1. Si (space group Fd-3m), Sn on Si's site at the 30° Shockley partial, Burgers vector 1/6⟨112⟩, line along ⟨110⟩, glide plane (111), core structure: glide set, with its core atoms paired along the line, one defect per 15.4 Å of line: r²SCAN (remark: this method missed its lab check) defect–dislocation binding energy at E_F = E_V + 0.14 eV, positive for attraction 0.33 eV, defect–dislocation binding energy at E_F = E_V + 0.73 eV, positive for attraction 0.33 eV